According to r2SCAN+rVV10 + harmonic transition-state theory on rescaled r2SCAN geometries and vibrations, S hopping between interstitial positions in TiSi (space group Pnma, no. 62) (direction of maximum diffusivity [010], in S₂ at 1 bar, extrapolated from infinite dilution, compound phases not considered) (remark: not checked against measurements) has a log10 permeability in atoms/(m·s) at 100 °C of -34.1, a log10 permeability in atoms/(m·s) at 400 °C of -11.2 and a log10 permeability in atoms/(m·s) at 800 °C of -0.6.
According to rev-vdW-DF2, the band of the O-H stretch of hydrogen-bonded OH bonded to two Al (the lower in wavenumber of 2 such; one mode per cell) at the reacting site before the step O-SiMe3* + AlMe3 → O-AlMe2* + SiMe4 (earlier: SiMe3(NMe2) binds at O-H and loses NMe2 as HNMe2) on hydroxylated α-Al₂O₃(0001) surface with 15.3 bridging OH groups per nm² (1.4 nm² per periodic cell) (remark: not checked against measurements) has an IIR per cell (E ⊥ surface) of 0.1 km/mol.
At the LAK on r2SCAN geometries level, an O atom (bonded to 3 Ga; 3.52 Å from the defect) at interstitial H (charge -1; as a hydroxyl; nearest metals Ga at 2.4 Å, Ga at 2.4 Å, Ga at 2.6 Å, Ga at 2.6 Å and Ga at 2.6 Å) in Ga₂O₃ in the amorphous state (remark: such values missed their lab check; a learned potential made the glass; metals trap two of the electrons; includes a lasting rearrangement of the glass) shows a ¹⁷O quadrupolar coupling constant C_Q of 6.33 MHz.
At the PBEsol on HSE06 geometries level, an O–O defect pair (O_N–O_N) in wurtzite AlN (+1 charge state, S = 1/2, symmetry close to Cs) (remark: this charge is never the stable one) shows a total spin-up minus spin-down population of the Al atoms of 0.56 electrons, a total spin-up minus spin-down population of the N atoms of 0.26 electrons and a total spin-up minus spin-down population of the O atoms of 0.18 electrons.